Formula  Space group  Theory  net magnetization [μB/atom]
K3AgMg4(AsO4)2(PO4)2·4H2O  P1, No. 1  HSE  0.00
Li9La2Mg3As7  P-6, No. 174  r²SCAN+rVV10  0.00